Simulation summary

According to MACE-MPA-0 (machine-learned potential), CaRhSi (P4/nmm) has a lowest optical phonon frequency at Γ (imaginary shown as negative) of 133.7 cm^-1.
According to WC, KYS<sub>2</sub> (potassium yttrium sulfide) (R-3m, No. 166) has a lowest optical phonon frequency at Γ (imaginary shown as negative) of 108.3 cm^-1.